Calculated properties

DFT-PBEsol gives a neutral nitrogen monovacancy (site 1 of 3) in hexagonal N5 Ta3 W2 in P-6m2, #187 (pure-element reservoirs, 40-atom supercell) (remark: doubtful) a defect formation energy of 1.7 eV.